Computed values

Q: What does DFT (r2SCAN) give for Sr<sub>5</sub>Ag (space group P4/mmm)?
A: The cell volume per atom is 47 Å³/atom.

Task: estimate the hybrid DFT (HSE06) result for YLu<sub>5</sub>Ru<sub>4</sub>Ni<sub>2</sub> (space group I4/mmm).
Answer: cell volume per atom 18 Å³/atom